{"compound": "RaMg2S3", "space_group": "Immm", "method": "r2SCAN meta-GGA", "average volume per atom [Å3/atom]": 23.9}